First-principles data

Calculations on Ti2V2Co (space group I4/mmm) with DFT (r2SCAN) yield an average volume per atom of 13.9 A^3/atom.